## HfMoSb4 (hafnium molybdenum antimonide) (Cm, No. 8)
HSEsol results
energy release (−ΔE) on reactive uptake of O2: 9.62 eV per molecule

## MgZrN2 (magnesium zirconium nitride) (I41/amd, No. 141)
r2SCAN results
energy release (−ΔE) on reactive uptake of O2: 7.45 eV per molecule
first-step gravimetric O2 capacity: 11.1 %

## AgHg2GaSe4 (silver mercury gallium selenide) (I-42m, No. 121)
r2SCAN+rVV10 results
remark: the crystal is unstable
energy release (−ΔE) on reactive uptake of O2: 4.91 eV per molecule

## CaSb2Te4 (R-3m, No. 166)
HSEsol results
remark: the crystal is unstable
energy release (−ΔE) on reactive uptake of O2: 5.57 eV per molecule

## BiSbTe3 (R3m, No. 160)
r2SCAN+rVV10 results
energy release (−ΔE) on reactive uptake of O2: 4.40 eV per molecule
first-step gravimetric O2 capacity: 3.4 %